DFT results

When the etch step (*O)3SiCl + HF(g) + HF(g) → (*O)2SiClF + *OH + HF(g) (HF breaking the Si-O back bond, with a second HF as the proton's relay) on α-cristobalite SiO2(101) with a surface chlorine density of 4.9 nm⁻² (supercell cross-section 1.63 nm²) is calculated with rev-vdW-DF2//r2SCAN+rVV10 (remark: not checked against measurements), the E(slab with both reactants co-adsorbed) − E(slab) − ΣE(isolated molecules) is -0.56 eV, the ΔE (separated reactants → separated products) is 0.62 eV, the overall reaction energy at the best site identified (reactants and products both separated) is -0.29 eV and the reaction energy ΔE_r (free reactants to adsorbed products, desorption excluded) is 0.47 eV.